Computed values

Crystal; Case; Theory; Remark; Result
oxygen vacancy defect in a monoclinic-phase ZrO2(010) capacitor with top and bottom TiN(001) electrodes and 5.5 more oxygen atoms per nm²; site in the monoclinic-phase ZrO2 film with 4 Zr bonds, 7.1 Å from the electrode's outermost plane at interface 2, 9.2×10¹³ cm⁻²; r2SCAN; "one site in one model; not checked against measurements"; "formation energy with E_F at the electrode Fermi level, relative to O2 molecules 6.34 eV; scavenging energy to move this site's O into the electrode (negative if favourable), on an inner site of the electrode's N, which is pushed towards the interface or into it 5.48 eV; oxygen scavenging energy of this site, with the O filling an existing N vacancy of the electrode (negative = favorable) 1.49 eV; relocation energy of oxygen from this site to the nearest interface (negative if favorable) 4.48 eV"
α-cristobalite SiO2(101) with 4.9 single silanols per nm²; "C atom (in C2H7O2Si; bonded to 3 H and Si; one of 2 alike) of the adsorbed product of the step O-SiMe2(NMe2)* + H2O2 → O-SiMe2(OOH)* + HNMe2 (earlier: SiMe2(NMe2)2 binds at O-H and loses NMe2 as HNMe2), coverage 0.61 per nm²"; HSE06 ΔSCF on r2SCAN+rVV10 geometries; "not checked against measurements; the product may have lower forms"; C 1s core-level shift with respect to C bound to 3 H and Si in gaseous bis(dimethylamino)dimethylsilane 0.42 eV